formula; space group; case; theory; remark; density of states within about 0.2 eV of the Fermi level [states/eV per atom]
Sc3Se; -; (001)-oriented film, film thickness ~8 Å; HSE06; -; 0.737
(001) cubic AgBaSi surface; P213, no. 198; d_slab = 6.8 Å; PBEsol; doubtful; 0.526
ZrTiSi; P4/nmm; (100) surface, 3.8 Å film; PBEsol; -; 1.534
Ni2Pt2CoSi4; -; (11-20)-oriented film, film thickness ~8 Å; LDA; -; 0.648